When C16H12BrMnN2O3S (space group P-1) is calculated with r²SCAN+rVV10, the mean net atomic charge of N from Bader analysis is -1.29 e, the mean net atomic charge of H from Bader analysis is 0.09 e, the mean net atomic charge of Mn from Bader analysis is 1.21 e, the mean net atomic charge of C from Bader analysis is 0.28 e, the mean net atomic charge of O from Bader analysis is -1.21 e and the mean net atomic charge of S from Bader analysis is 0.09 e.